DFT results

- Cd₂Hg₂SeTe₃ [Fmm2]: r²SCAN (remark: doubtful: the gap is so narrow that the bands may be inverted) harmonic average of the effective mass of holes over crystal directions 0.062 m_e
- BaCaGe4Se10 [P1]: TM harmonic average of the effective mass of holes over crystal directions 0.650 m_e
- Cd₃MgSe₆Zn₂ [P3m1]: TM harmonic average of the effective mass of holes over crystal directions 0.355 m_e
- RbAu3S2 [P-3m1]: MS1 harmonic average of the effective mass of holes over crystal directions 0.427 m_e
- BMg₃N₃ [P4/mmm]: mBJ (remark: doubtful) harmonic average of the effective mass of holes over crystal directions 1.168 m_e
- Mg₂Se₄TeZn₃ [R3m]: r²SCAN harmonic average of the effective mass of holes over crystal directions 0.468 m_e
- Mo3S4SeTe [Cm]: LDA harmonic average of the effective mass of holes over crystal directions 0.875 m_e
- Cs2ZnI3Cl [Immm]: PBEsol harmonic average of the effective mass of holes over crystal directions 3.845 m_e, Hill-averaged shear modulus GH 4.71 GPa, polycrystalline Young's modulus (Hill) 12.73 GPa, Poisson's ratio νH in the Hill approximation 0.351, polycrystalline longitudinal elastic wave velocity vl 2.124 km s⁻¹